| compound | space group | case | method | remark | result |
|---|---|---|---|---|---|
| OH-terminated amorphous HfO2 (6.7 OH nm⁻²) | - | reaction O-H* + HfCl4 → O-HfCl3* + HCl at a full inhibitor layer of butylphosphonic acid (bound by BuPO3H2 + OH* → PC4H10O3* + H2O; 3.3 per nm²), surface cell area 1.19 nm², p = 10 Pa | transition-state theory on rev-vdW-DF2//r2SCAN+rVV10 | not checked against measurements; one patch of a glass that a learned potential made; the top may be a constrained point on the way into the layer; with estimated vibrations | log10 of the rate constant from the adsorbed state in s⁻¹ at 250 °C 4.6 |
| Si(100)-(2×1) with the dangling bond of every dimer atom saturated by one Cl | - | surface Si atom (bonded to 3 Si, and to Br of the adsorbate; 1.9 Å below the adsorbate-free surface's top heavy atom) beside reacted HfBr4 (split into Br3ClHf (with Cl from the slab, with no bond to the surface) and Br (on Si)), surface concentration Γ = 0.85 nm⁻² | HSE06 ΔSCF on r2SCAN+rVV10 geometries | its lab check passed, but had no case like this; other products may be lower | Si 2p3/2 XPS binding energy referred to the vacuum level of the surface before adsorption and calibrated to a single measured peak 105.86 eV; Si 2p3/2 BE shift from the substrate signal 0.79 eV |
| the reaction Mo((CH3)3CN)(NH)* → Mo((CH3)3CN)N* + H* on Mo/N-terminated β-Mo2N(001) | - | - | harmonic transition-state theory on rev-vdW-DF2 | this method missed its lab check on barriers; the program warned about an electronic state | log10 of the forward rate constant in s⁻¹ at 200 °C -1.1; log10 of the forward rate constant in s⁻¹ at 300 °C 1.4; log10 of the forward rate constant in s⁻¹ at 400 °C 3.1; log10(k_rev/s⁻¹) at 300 °C, per site at unit coverages 4.3 |
| ZrN | Fm-3m | randomly placed Si atoms on Zr sites, 12.0 per 100 lattice sites, or 24% of the Zr sites, atoms at rest, averaged over directions | PBEsol + Kubo-Greenwood | not checked against measurements; the lattice partly rebuilt itself on relaxing | ρ0 162 micro-ohm cm; residual resistivity per unit defect concentration 13 μΩ cm per % of sites |